Computed values

crystal & symmetry & method & density of states within about 0.4 eV of the Fermi energy [states/eV per atom] \\
\hline
spinel Ni$_3$Se$_4$ & - & HSE12s & 0.428 \\
TaRh & Pmma & DFT (PBEsol) & 0.807 \\
RhNiPt$_2$Al$_4$ & Imm2 & DFT (PBEsol) & 0.423 \\
Ba3SrNi2As2O12 & P-4m2 & v2-sregTM & 0.410 \\